First-principles data

Compound, Case, Method, Remark, Result
the reaction MoP(PF3)2* → Mo(PF3)2* + P* on Mo/N-terminated β-Mo2N(001), -, rev-vdW-DF2, this method puts whole depositions too far uphill, ΔE of reaction with adsorbates at infinite separation -0.29 eV
otherwise bare GaSb(110), "reaction Al(CH3)2* → AlCH3* + CH3* (decomposition of an adsorbed fragment; the group's CH3 moves to a surface Ga atom that is bonded to its site, and its Al atom bonds to a surface Ga atom that is bonded to its site) at two bonded surface atoms (Ga-CH3 and Sb-Al(CH3)2), 1.58 nm² cell", RPBE//r²SCAN+rVV10, not checked against measurements; the surface rearranged as it relaxed, "reaction energy, E(products) − E(reactants) 0.32 eV; ΔE_r (product at best site found) 0.29 eV"